First-principles data

We ran r2SCAN meta-GGA on tetragonal PtS (#131) (+2% uniaxial strain along [100]) and found that its strain energy is 3.793 meV atom⁻¹ and its longitudinal stress in uniaxial tension (+) or compression (−) is 3.262 GPa.